[r2SCAN+rVV10] amorphous SiO2 surface with 4.1 OH groups per nm², band of the bend of OH bonded to Si (mixed with the rock of CH3 bonded to C; rock of CH2 bonded to C and N; the higher in wavenumber of 2 such; 2 modes per cell) at the reacting site after the step O-H* + SiMe3(NEt2) → O-SiMe2(NEt2)* + CH4, 1.5 nm² cell (remark: one small patch, and a learned potential made the glass; the product may have lower forms): portion of the band attributable to the stated motion = 39 %
[r2SCAN+rVV10] β-Si3N4(0001) with 6.0 NH2 and 6.0 NH per nm², band of the symmetric Ru-C stretch of C bonded to O and Ru (one mode per cell) at the reacting site after the step Ru(chd)(CO)3 → Ru(chd)(CO)2* + CO (chd = 1,3-cyclohexadiene), 1.5 nm² cell (remark: the product may have lower forms; less sure, as it couples to atoms that were held): portion of the band attributable to the stated motion = 67 %